Calculated properties

[HSE12s] Mg₁₅Bi in P-6m2: mean density of states in a window of roughly ±0.4 eV centred on EF = 0.381 states/eV per atom
[N12] Cu₅ZnO₈ in F-43m, neutral zinc antisite on the copper site (ZnCu) (4-fold site), 28-atom host supercell: mean density of states in a window of roughly ±0.4 eV centred on EF = 0.543 states/eV per atom, spin polarisation near the Fermi level = 31.18 %, total spin moment per cell = 14.23 μ_B, maximum spin magnetic moment on a single atom = 0.732 μ_B
[r2SCAN+SOC] Lu₆Al₂N in Fm-3m: mean density of states in a window of roughly ±0.4 eV centred on EF = 0.722 states/eV per atom
[DFT (LDA)] Nb₃VMo₂Si₄ in Amm2: mean density of states in a window of roughly ±0.4 eV centred on EF = 0.709 states/eV per atom
[r2SCAN+rVV10] MnFe₉CoPt in P4mm, neutral iron vacancy defect (VFe) (site 3 of 6), 24-atom host supercell: mean density of states in a window of roughly ±0.4 eV centred on EF = 0.605 states/eV per atom, spin polarisation near the Fermi level = -55.96 %, total spin moment per cell = 59.42 μ_B, maximum spin magnetic moment on a single atom = 3.623 μ_B
[DFT-r2SCAN] C15 TaV₂ in Fd-3m, magnesium substituting for vanadium (Mg_V), 1 in every 16 substituted: mean density of states in a window of roughly ±0.4 eV centred on EF = 1.069 states/eV per atom
[DFT-r2SCAN] Au₁₄ZnIn in P4/mmm, neutral boron at an interstitial site (Bᵢ), 32-atom host supercell: mean density of states in a window of roughly ±0.4 eV centred on EF = 0.284 states/eV per atom
[DFT (LDA)] ordered Ge₀.₅Si₅.₅C in Cm, neutral carbon vacancy defect (VC) (site 1 of 2), 28-atom host supercell (remark: doubtful: a label or description may not fit the structure that was computed): mean density of states in a window of roughly ±0.4 eV centred on EF = 0.149 states/eV per atom
[r2SCAN+SOC] TaCuGa₂ in P4/mmm, molybdenum substituting for tantalum (MoTa), 1 in every 8 substituted: mean density of states in a window of roughly ±0.4 eV centred on EF = 0.251 states/eV per atom
[DFT-PBEsol] Mn₂IrGa in P4/mmm, zinc substituting for gallium (ZnGa), 1 in every 8 substituted (remark: not the ground state; doubtful: the average over energy may be far from the value at the Fermi level itself, and can even change the other way): mean density of states in a window of roughly ±0.4 eV centred on EF = 0.887 states/eV per atom, spin polarisation near the Fermi level = 7.68 %
[GAM] Sn2Mo2S7Te in Cm: mean density of states in a window of roughly ±0.4 eV centred on EF = 0.430 states/eV per atom
[AM05] W7Mo in R-3m, Ta substituting for Mo, 1 in 4: mean density of states in a window of roughly ±0.4 eV centred on EF = 0.514 states/eV per atom